Simulation summary

- gas-phase reaction TeH(iPr) → TeH2 + propene: ωB97M-V//PBE0-D3(BJ) (remark: not checked against measurements) reaction enthalpy change, ΔH$_{rxn}$ (298 K) 84.1 kJ mol⁻¹, reaction Gibbs energy, Δ$_r$G, at T = 298 K and p = 1 bar 39 kJ mol⁻¹, reaction Gibbs energy, Δ$_r$G, at T = 500 K and p = 1 bar 9 kJ mol⁻¹, reaction Gibbs energy, Δ$_r$G, at T = 700 K and p = 1 bar -21 kJ mol⁻¹
- gas-phase reaction MgMe2 + NH3 → MgMe(NH2) + CH4: CCSD(T)//PBE0-D3(BJ) (remark: not checked against measurements) reaction enthalpy change, ΔH$_{rxn}$ (298 K) -78.1 kJ mol⁻¹
- gas-phase reaction Cu(NEtMe) → Cu(NHMe) + C2H4: ωB97M-V//PBE0-D3(BJ) (remark: not checked against measurements) reaction enthalpy change, ΔH$_{rxn}$ (298 K) 80.0 kJ mol⁻¹, reaction Gibbs energy, Δ$_r$G, at T = 298 K and p = 1 bar 32 kJ mol⁻¹, reaction Gibbs energy, Δ$_r$G, at T = 500 K and p = 1 bar -1 kJ mol⁻¹, reaction Gibbs energy, Δ$_r$G, at T = 700 K and p = 1 bar -34 kJ mol⁻¹
- gas-phase conversion of GaF$_3$ to Ga(SiH$_3$)F$_2$ via silylation by SiH$_4$ with release of HF: CCSD(T)//ωB97X-D3(BJ) (remark: not checked against measurements) enthalpy change from reactants to products at 298 K 32.0 kJ mol⁻¹
- gas-phase reaction CH3I → CH3 + I: CCSD(T)//PBE0-D3(BJ) molar enthalpy of reaction at 298 K 231.2 kJ mol⁻¹
- gas-phase abstraction Ir(MeCp)(cod) + OH → Ir(cyclo[C(CH2)CHCHCHCH])(cod) + H2O, cod: 1,5-cyclooctadiene: PBE0-D3(BJ)//ωB97X-D3(BJ) (remark: the same calculation in ωB97M-V missed its lab check on transition metals' reaction enthalpies) enthalpy change from reactants to products at 298 K -109.3 kJ mol⁻¹
- gas-phase reaction CHCCCH → CHCCC + H: r²SCAN-D4//PBE0-D3(BJ) molar enthalpy of reaction at 298 K 523.0 kJ mol⁻¹
- the gas-phase addition MoOF4 + HI → Mo(OH)F4I: r²SCAN-D4//ωB97X-D3(BJ) (remark: not checked against measurements) enthalpy change from reactants to products at 298 K 44.1 kJ mol⁻¹
- homogeneous gas reaction WF$_6$ + SiCl$_3$ → WF$_5$ + SiCl$_3$F (abstraction route): r²SCAN-D4//ωB97X-D3(BJ) (remark: the same calculation in ωB97M-V missed its lab check on transition metals' reaction enthalpies; strong spin-orbit coupling is left out) enthalpy change from reactants to products at 298 K -92.7 kJ mol⁻¹
- gas-phase ligand exchange between IrF$_6$ and Zn(C$_2$H$_5$)$_2$ to form Ir(C$_2$H$_5$)F$_5$ and Zn(C$_2$H$_5$)F: PBE0-D3(BJ)//ωB97X-D3(BJ) (remark: not checked against measurements; strong spin-orbit coupling is left out) enthalpy change from reactants to products at 298 K -138.1 kJ mol⁻¹
- gas-phase reaction TeEt2 → TeHEt + C2H4: PBE0-D3(BJ) (remark: not checked against measurements) reaction enthalpy change, ΔH$_{rxn}$ (298 K) 111.6 kJ mol⁻¹, reaction entropy ΔS$_r$ (298 K, 1 bar) 164 J/(mol K)
- gas-phase reaction Ru(acac)2 + H2O → Ru(OH)(acac) + Hacac, acac: acetylacetonato: ωB97M(2)//PBE0-D3(BJ) (remark: not checked against measurements; a ground state's spin is unsure; a structure keeps a stray imaginary mode) reaction enthalpy change, ΔH$_{rxn}$ (298 K) 170.0 kJ mol⁻¹
- homogeneous gas reaction MoO$_2$Cl$_2$ + CH$_3$ → MoO$_2$Cl + CH$_3$Cl (abstraction route): CCSD(T)//ωB97X-D3(BJ) (remark: the same calculation in ωB97M-V missed its lab check on transition metals' reaction enthalpies) enthalpy change from reactants to products at 298 K 62.3 kJ mol⁻¹
- the gas-phase reaction IrCl(PF3)2 + H2 → IrH(PF3)2 + HCl: PBE0-D3(BJ) (remark: not checked against measurements) reaction enthalpy change, ΔH$_{rxn}$ (298 K) 113.9 kJ mol⁻¹, reaction entropy ΔS$_r$ (298 K, 1 bar) 43 J/(mol K)
- the gas-phase reaction Rh(EtCp)(chd) → Rh(chd) + EtCp, chd: 1,3-cyclohexadiene: ωB97M-V//PBE0-D3(BJ) (remark: not checked against measurements; unsure, as CCSD(T) disagrees; a structure keeps a stray imaginary mode) molar enthalpy of reaction at 298 K 431.4 kJ mol⁻¹
- gas-phase reaction Hf(OiPr)4 → Hf(OH)(OiPr)3 + propene: PBE0-D3(BJ) (remark: not checked against measurements) reaction enthalpy change, ΔH$_{rxn}$ (298 K) 76.8 kJ mol⁻¹, reaction entropy ΔS$_r$ (298 K, 1 bar) 193 J/(mol K)
- gas-phase reaction CH3CCN(CH3)CH3 → CH3N(CH3)CCCH2 + H: RPBE//PBE0-D3(BJ) (remark: not checked against measurements) molar enthalpy of reaction at 298 K 326.0 kJ mol⁻¹
- gas-phase reaction Hf(OiPr)4 → HfH(OiPr)3 + Me2CO: ωB97M(2)//PBE0-D3(BJ) (remark: not checked against measurements) reaction enthalpy change, ΔH$_{rxn}$ (298 K) 210.2 kJ mol⁻¹
- addition RuOF$_4$(g) + H$_2$(g) → RuH(OH)F$_4$(g): ωB97M-V//ωB97X-D3(BJ) (ωB97X-V for some structures) (remark: not checked against measurements; spin-contaminated; a species has a lower, rearranged form) enthalpy change from reactants to products at 298 K 40.5 kJ mol⁻¹, reaction Gibbs energy Δ$_r$G at 100 °C and 1 bar 64.7 kJ mol⁻¹, reaction Gibbs energy Δ$_r$G at 200 °C and 1 bar 71.7 kJ mol⁻¹, reaction Gibbs energy Δ$_r$G at 300 °C and 1 bar 78.7 kJ mol⁻¹, reaction Gibbs energy Δ$_r$G at 400 °C and 1 bar 85.7 kJ mol⁻¹
- gas-phase reaction PH2Et → PH3 + C2H4: CCSD(T)//PBE0-D3(BJ) (remark: not checked against measurements) reaction enthalpy change, ΔH$_{rxn}$ (298 K) 96.7 kJ mol⁻¹
- gas-phase reaction GaMe2Cl + H2O → GaMe2(OH) + HCl: PBE0-D3(BJ) (remark: not checked against measurements) reaction enthalpy change, ΔH$_{rxn}$ (298 K) 69.1 kJ mol⁻¹, reaction entropy ΔS$_r$ (298 K, 1 bar) 1 J/(mol K)
- gas-phase reaction Ir(cod)Cp → Ir(cod) + Cp, cod: 1,5-cyclooctadiene: RPBE//PBE0-D3(BJ) (remark: not checked against measurements) molar enthalpy of reaction at 298 K 372.7 kJ mol⁻¹
- gas-phase reaction Hdmap → CH3N(CH2)CH3 + CH3CHOH, Hdmap: 1-dimethylamino-2-propanol: CCSD(T)//PBE0-D3(BJ) (remark: not checked against measurements) molar enthalpy of reaction at 298 K 337.3 kJ mol⁻¹
- gas-phase reaction Rh(EtCp)(chd) → Rh(cyclo[CH2CHCHCHCHCH])(EtCp) + H, chd: 1,3-cyclohexadiene: r²SCAN+rVV10//PBE0-D3(BJ) (remark: not checked against measurements) molar enthalpy of reaction at 298 K 329.5 kJ mol⁻¹
- gas-phase reaction Rh(EtCp)(cod) → Rh(CH3)(cod) + cyclo[C(CH2)CHCHCHCH], cod: 1,5-cyclooctadiene: optB88-vdW//PBE0-D3(BJ) (remark: not checked against measurements) molar enthalpy of reaction at 298 K 282.4 kJ mol⁻¹
- gas-phase reaction AlH2(EtCp) → AlH2(cyclo[C(CH2)CHCHCHCH]) + CH3: r²SCAN-D4//PBE0-D3(BJ) (remark: not checked against measurements) molar enthalpy of reaction at 298 K 281.7 kJ mol⁻¹
- gas-phase reaction RuO4 + Si(NH2)4 → RuO3(NHSi(NH2)3)(OH), second reactant: a molecular model of an amino group; surface modeled: silicon nitride: PW6B95-D3(BJ)//ωB97X-D3(BJ) (remark: not checked against measurements; a species has a lower, rearranged form) enthalpy change from reactants to products at 298 K 78.1 kJ mol⁻¹
- the gas-phase reaction InMe2(iBu) → InHMe2 + Me2C=CH2: PBE0-D3(BJ) (remark: not checked against measurements) reaction enthalpy change, ΔH$_{rxn}$ (298 K) 91.7 kJ mol⁻¹, reaction entropy ΔS$_r$ (298 K, 1 bar) 162 J/(mol K)
- gas-phase reaction Al(CH3CH(CH2)CH3)2(N(CH3)2) → Al(CH3CH(CH2)CH3)2 + N(CH3)2: ωB97M-V//PBE0-D3(BJ) (remark: not checked against measurements) molar enthalpy of reaction at 298 K 406.6 kJ mol⁻¹
- gas-phase reaction Al(C2H5)2I → AlH(C2H5)I + C2H4: rev-vdW-DF2//PBE0-D3(BJ) (remark: the same calculation in ωB97M-V missed its lab check) molar enthalpy of reaction at 298 K 118.0 kJ mol⁻¹
- insertion reaction NbBr$_5$ + SiF$_2$ → Nb(SiBrF$_2$)Br$_4$ in the gas phase: PW6B95-D3(BJ)//ωB97X-D3(BJ) (remark: the same calculation in ωB97M-V missed its lab check on transition metals' reaction enthalpies) enthalpy change from reactants to products at 298 K -137.2 kJ mol⁻¹
- gas-phase reaction Mo((CH3)3CN)2(N(CH3)2)2 → MoH((CH3)3CN)2(N(CH3)2) + CH3NCH2: ωB97M(2)//PBE0-D3(BJ) (remark: not checked against measurements) molar enthalpy of reaction at 298 K 149.7 kJ mol⁻¹